rhombohedral CsNa3Au (R-3m); r2SCAN+rVV10 (remark: with most of the surface rearranged); Wulff-averaged surface energy: 0.13 J m-2; fractional area of the dominant set of symmetry-equivalent faces on the Wulff polyhedron: 47 %; ECS flatness: 2.133; Wulff shape elongation: 1; formation energy of a 5-nanometer particle: -0.034 eV per atom